First-principles data

Formula	Symmetry	Case	Method	Theoretical largest Eg near the Fermi energy [eV]	Theoretical gap between the highest occupied and lowest unoccupied levels [eV]	M_tot per cell [μB]	max. atomic spin moment ms [μB]
WMoO4	P-6m2	Sb substituting for W, 1 in 4	PBE0	0.604	0.604	0.999	0.112